First-principles data

[HSE06 on r2SCAN geometries] Se-doped SnO₂ (P42/mnm, 3.12% of O sites substituted, 1.7×10²¹ cm⁻³), q = 0 dopants in a periodic supercell, undoped-host r2SCAN lattice parameters, site symmetry C_s, scalar-relativistic (remark: not checked against measurements; another form is close in energy, and other methods may prefer it): calculated mean energy of the lowest Se p level in the gap (above the valence band edge) = 0.60 eV, calculated bottom of the lowest Se p level in the gap (above the valence band edge) = 0.52 eV, calculated top of the lowest Se p level in the gap (above the valence band edge) = 0.66 eV, filling of the lowest Se p level in the gap = 100 %, share on Se of the lowest Se p level in the gap = 28 %